DFT results

Calculations on Cr_{Al} in wurtzite aluminium nitride (charge -2, spin 5/2, about C3v symmetry, nucleus: Cr with 4 N at 2.13 to 2.15 Å, part of the defect and with the most spin) with HSE06 (remark: transition-metal guests' couplings missed their lab check; the orbital term is left out, and may be large) yield an isotropic ⁵³Cr hyperfine coupling a of 19.6 MHz and an axial ⁵³Cr hyperfine coupling b (A∥ = a + 2b) of -0.13 MHz.